{"compound": "Mn2N", "space_group": "Pnnm", "method": "GGA-PBEsol", "net magnetic moment μ [μB/atom]": 1.2}
{"compound": "HfZrSe10", "space_group": "No. 38", "method": "rVV10", "volume [Å³/atom]": 27}